Crystal & Space group & Functional & Result \\
\hline
Fe₂Al & Cmcm, no. 63 & r2SCAN & unscreened intraband plasma energy 5.33 eV; smallest principal Drude plasma energy ħω_p 5.01 eV; lowest-energy plasmon 18.30 eV; plasmonic figure of merit −ε′/ε″ at 633 nm 0.26; solar absorptivity of the opaque material 37 %; T_vis of a 10 nm film 32 % \\
Mg₂In₂Sn₃ & Cmmm, no. 65 & r2SCAN & unscreened intraband plasma energy 7.66 eV; smallest principal Drude plasma energy ħω_p 6.49 eV; lowest-energy plasmon 12.31 eV; plasmonic figure of merit −ε′/ε″ at 633 nm 1.5; solar absorptivity of the opaque material 14 %; T_vis of a 10 nm film 13 % \\
Sc₂MgIn₅ & Amm2, no. 38 & r2SCAN & unscreened intraband plasma energy 4.29 eV; smallest principal Drude plasma energy ħω_p 4.17 eV; lowest-energy plasmon 12.19 eV; plasmonic figure of merit −ε′/ε″ at 633 nm 0.35; solar absorptivity of the opaque material 34 %; T_vis of a 10 nm film 18 % \\
Pd₈Bi & I4/mmm, no. 139 & r2SCAN & unscreened intraband plasma energy 4.55 eV; smallest principal Drude plasma energy ħω_p 4.49 eV; plasmonic figure of merit −ε′/ε″ at 633 nm 0.65; solar absorptivity of the opaque material 31 %; T_vis of a 10 nm film 23 %; spectral width of the indefinite-permittivity range 0.00 eV \\